DFT results

Task: estimate the r2SCAN result for Bi<sub>2</sub>Rb<sub>2</sub>O<sub>5</sub> (P4/mmm).
Answer: E<sub>form</sub> -1.3 eV/atom